ordered W0.25Mo0.75Te2 (Pmm2, No. 25), -1% axial strain in the [100] direction | rev-vdW-DF2 | volume: 25.2 Å³ per atom
TaNbO5 (P2/m, No. 10), ε_biax = +2.25% in the (001) plane | PBE | volume: 18.5 Å³ per atom